Computed values

r2SCAN on HSE06 geometries gives the point defect Ni_i in baddeleyite-type HfO2 (charge -1, spin 1/2, about C1 symmetry, nucleus: Ni with 3 O at 1.94 to 2.14 Å and 5 Hf at 2.56 to 2.71 Å, part of the defect and with the most spin) (remark: transition-metal guests' couplings missed their lab check; this charge is never the stable one; much of the isotropic part may be the PAW potential's error; the orbital term is left out, and may be large) an A_iso(⁶¹Ni) of -194 MHz. r2SCAN on HSE06 geometries predicts that the (Ni_i–Al_Si) defect complex in Si (charge 0, spin 1/2, about Cs symmetry, nucleus: Ni with 5 Si at 2.31 to 2.38 Å and 1 Al at 2.36 Å, part of the defect and with the most spin) (remark: transition-metal guests' couplings missed their lab check; much of the isotropic part may be the PAW potential's error; the orbital term is left out, and may be large) has an A_iso(⁶¹Ni) of 42.6 MHz. DD-PBE0 on HSE06 geometries predicts that the point defect Ni_Ga in GaN (charge -1, spin 1, about C1 symmetry, nucleus: Ni with 4 N at 2.01 to 2.03 Å, part of the defect and with the most spin) (remark: transition-metal guests' couplings missed their lab check; much of the isotropic part may be the PAW potential's error; the orbital term is left out, and may be large) has an A_iso(⁶¹Ni) of 48.0 MHz.